- ZnSnAsP [I212121]: the study of doping limits (r2SCAN, against HSE06's band edges) n-type doping limit below the conduction band minimum -0.06 eV, E_F − E_V at the p-type doping limit -0.10 eV